Computed values

r²SCAN predicts that Sc2Cr2C3 (C2/m) has a density ρ of 4.65 g cm⁻³, a decomposition energy ΔEd (compound minus competing phases) of 31 meV atom⁻¹, a cohesive energy of 5.82 eV atom⁻¹ and a DOS at EF of 0.38 per eV per atom.
r²SCAN gives Hf2WO6F2 (Cmm2, #35) a density ρ of 7.86 g cm⁻³, a decomposition energy ΔEd (compound minus competing phases) of 37 meV atom⁻¹ and a cohesive energy of 6.88 eV atom⁻¹.
r²SCAN predicts that Hf2Nb2Ge2C3 (P-3m1, #164) has a density ρ of 9.56 g cm⁻³, a cohesive energy of 6.89 eV atom⁻¹ and a DOS at EF of 0.35 per eV per atom.
r²SCAN predicts that the zinc tungsten oxide ZnW6O12 (R-3, #148) has a density ρ of 9.92 g cm⁻³, a decomposition energy ΔEd (compound minus competing phases) of 62 meV atom⁻¹ and a cohesive energy of 6.32 eV atom⁻¹.